According to PBEsol (partly with r2SCAN force constants) + T-matrix and Boltzmann transport, a substitutional Au impurity at the In site in bixbyite In₂O₃ (In(S₆) site, charge q = 0, n_def = 1e20 cm⁻³) (remark: the same calculation in r2SCAN missed its lab check) has a mean phonon relaxation rate due to defect scattering at 0.5 THz of 0.042 ns⁻¹, a mean phonon relaxation rate due to defect scattering at 1 THz of 0.61 ns⁻¹, a mean phonon relaxation rate due to defect scattering at 1.5 THz of 3.3 ns⁻¹, a mean phonon relaxation rate due to defect scattering at 2 THz of 14 ns⁻¹, a mean phonon relaxation rate due to defect scattering at 3 THz of 42 ns⁻¹ and a mean phonon relaxation rate due to defect scattering at 4 THz of 53 ns⁻¹. According to r2SCAN + T-matrix and Boltzmann transport, a substitutional La impurity at the In site in InAs (electrically neutral, 1x10^20 defects/cc) (remark: this method missed its lab check; the host's gap nearly or wholly closes in this functional) has a mean phonon relaxation rate due to defect scattering at 0.5 THz of 1.0 ns⁻¹, a mean phonon relaxation rate due to defect scattering at 1 THz of 220 ns⁻¹, a mean phonon relaxation rate due to defect scattering at 1.5 THz of 71 ns⁻¹ and a mean phonon relaxation rate due to defect scattering at 2 THz of 40 ns⁻¹. At the PBEsol (partly with r2SCAN force constants) + T-matrix and Boltzmann transport level, Br on O's site in beta-Ga2O3 (C2/m) (threefold (two octahedral Ga neighbors) O site, charge +1, no free-carrier scattering, 1e20 defects/cm³) (remark: the same calculation in r2SCAN missed its lab check on dopants that give free carriers; the defect's scattering is probably a little low; the longest shear waves are probably too slow) shows a mean phonon relaxation rate due to defect scattering at 1 THz of 0.52 ns⁻¹. According to HSE06 (partly with r2SCAN force constants) + T-matrix and Boltzmann transport, a substitutional Cu impurity at the Zn site in ZnO (defect conc. 1E20/cm3, q = +1, 2 unpaired e⁻, excl. free-carrier scattering) (remark: the same calculation in r2SCAN missed its lab check on dopants that give free carriers; the defect's scattering is probably a little low; leaves out scattering by the defect's spin or reorientation; the change in the bonds probably reaches beyond the atoms calculated; from a small supercell, whose images affect the defect strongly) has a mean phonon relaxation rate due to defect scattering at 1.5 THz of 10 ns⁻¹, a mean phonon relaxation rate due to defect scattering at 2 THz of 36 ns⁻¹, a mean phonon relaxation rate due to defect scattering at 3 THz of 30 ns⁻¹ and a mean phonon relaxation rate due to defect scattering at 4 THz of 29 ns⁻¹. At the PBEsol (partly with r2SCAN force constants) + T-matrix and Boltzmann transport level, an interstitial Cu atom in rutile SnO₂ (P4₂/mnm) (1 × 10²⁰ cm⁻³ defects in the +2 charge state, 1 unpaired electron each, excluding scattering by free carriers) (remark: the same calculation in r2SCAN missed its lab check on dopants that give free carriers; the defect's scattering is probably a little low; leaves out scattering by the defect's spin or reorientation) shows a mean phonon relaxation rate due to defect scattering at 1.5 THz of 6.7 ns⁻¹, a mean phonon relaxation rate due to defect scattering at 2 THz of 34 ns⁻¹, a mean phonon relaxation rate due to defect scattering at 3 THz of 97 ns⁻¹, a mean phonon relaxation rate due to defect scattering at 4 THz of 100 ns⁻¹, a mean phonon relaxation rate due to defect scattering at 6 THz of 120 ns⁻¹ and a mean phonon relaxation rate due to defect scattering at 8 THz of 110 ns⁻¹. At the PBEsol (partly with r2SCAN force constants) + T-matrix and Boltzmann transport level, an interstitial Mn atom in 3C-SiC (F4̄3m) (1×10²⁰ cm⁻³ of defects in the +1 charge state, neglecting phonon-carrier scattering) (remark: the same calculation in r2SCAN missed its lab check on dopants that give free carriers; the defect's scattering is probably a little low) shows a mean phonon relaxation rate due to defect scattering at 2 THz of 0.36 ns⁻¹, a mean phonon relaxation rate due to defect scattering at 3 THz of 2.1 ns⁻¹, a mean phonon relaxation rate due to defect scattering at 4 THz of 7.5 ns⁻¹, a mean phonon relaxation rate due to defect scattering at 6 THz of 39 ns⁻¹, a mean phonon relaxation rate due to defect scattering at 8 THz of 110 ns⁻¹ and a mean phonon relaxation rate due to defect scattering at 12 THz of 120 ns⁻¹. According to HSE06 (partly with r2SCAN force constants) + T-matrix and Boltzmann transport, a substitutional Pd impurity at the Ga site in GaN (neutral charge state, spin moment 3 μ_B, defect density 1×10²⁰ cm⁻³) (remark: the same calculation in r2SCAN missed its lab check; leaves out scattering by the defect's spin or reorientation) has a mean phonon relaxation rate due to defect scattering at 1 THz of 0.046 ns⁻¹, a mean phonon relaxation rate due to defect scattering at 1.5 THz of 0.31 ns⁻¹, a mean phonon relaxation rate due to defect scattering at 2 THz of 1.5 ns⁻¹, a mean phonon relaxation rate due to defect scattering at 3 THz of 67 ns⁻¹, a mean phonon relaxation rate due to defect scattering at 4 THz of 70 ns⁻¹ and a mean phonon relaxation rate due to defect scattering at 6 THz of 45 ns⁻¹. According to r2SCAN + T-matrix and Boltzmann transport, Be on Ga's site in ZnInGaO4 (R3m) (ordered model, charge -1, no free-carrier scattering, 1e20 defects/cm³) (remark: this method missed its lab check on dopants that give free carriers; the defect's scattering is probably a little low; the real, disordered material conducts heat much less well) has a mean phonon relaxation rate due to defect scattering at 1 THz of 0.36 ns⁻¹ and a mean phonon relaxation rate due to defect scattering at 1.5 THz of 2.5 ns⁻¹. At the r2SCAN + T-matrix and Boltzmann transport level, a substitutional Y impurity at the In site in InN (electrically neutral, 1x10^20 defects/cc) (remark: this method missed its lab check) shows a mean phonon relaxation rate due to defect scattering at 0.5 THz of 0.019 ns⁻¹, a mean phonon relaxation rate due to defect scattering at 1 THz of 0.28 ns⁻¹, a mean phonon relaxation rate due to defect scattering at 1.5 THz of 1.3 ns⁻¹, a mean phonon relaxation rate due to defect scattering at 2 THz of 3.9 ns⁻¹, a mean phonon relaxation rate due to defect scattering at 3 THz of 7.7 ns⁻¹ and a mean phonon relaxation rate due to defect scattering at 4 THz of 13 ns⁻¹. At the r2SCAN + T-matrix and Boltzmann transport level, interstitial Fe in α-Al2O3 (R-3c) (charge +3, 1 unpaired electron, no free-carrier scattering, 1e20 defects/cm³) (remark: this method missed its lab check on dopants that give free carriers; the defect's scattering is probably a little low; leaves out scattering by the defect's spin or reorientation) shows a mean phonon relaxation rate due to defect scattering at 2 THz of 2.5 ns⁻¹, a mean phonon relaxation rate due to defect scattering at 3 THz of 13 ns⁻¹, a mean phonon relaxation rate due to defect scattering at 4 THz of 46 ns⁻¹, a mean phonon relaxation rate due to defect scattering at 6 THz of 300 ns⁻¹, a mean phonon relaxation rate due to defect scattering at 8 THz of 230 ns⁻¹ and a mean phonon relaxation rate due to defect scattering at 12 THz of 240 ns⁻¹. At the PBEsol (partly with r2SCAN force constants) + T-matrix and Boltzmann transport level, a substitutional Zr impurity at the B site in BN (F4̄3m) (charge 0, 1 unpaired e⁻, defect conc. 1E20/cm³) (remark: the same calculation in r2SCAN missed its lab check; leaves out scattering by the defect's spin or reorientation; from a small supercell, whose images affect the defect strongly; the force constants are rough; sensitive to a small gap between the defect's levels) shows a mean phonon relaxation rate due to defect scattering at 3 THz of 150 ns⁻¹, a mean phonon relaxation rate due to defect scattering at 4 THz of 69 ns⁻¹, a mean phonon relaxation rate due to defect scattering at 6 THz of 160 ns⁻¹, a mean phonon relaxation rate due to defect scattering at 8 THz of 66 ns⁻¹, a mean phonon relaxation rate due to defect scattering at 12 THz of 120 ns⁻¹ and a mean phonon relaxation rate due to defect scattering at 16 THz of 140 ns⁻¹. At the r2SCAN + T-matrix and Boltzmann transport level, a substitutional Mg impurity at the Zn site in ZnTe (electrically neutral, 1x10^20 defects/cc) (remark: this method missed its lab check; the change in the bonds probably reaches beyond the atoms calculated) shows a mean phonon relaxation rate due to defect scattering at 0.5 THz of 0.028 ns⁻¹, a mean phonon relaxation rate due to defect scattering at 1 THz of 0.82 ns⁻¹, a mean phonon relaxation rate due to defect scattering at 1.5 THz of 8.9 ns⁻¹ and a mean phonon relaxation rate due to defect scattering at 2 THz of 7.7 ns⁻¹.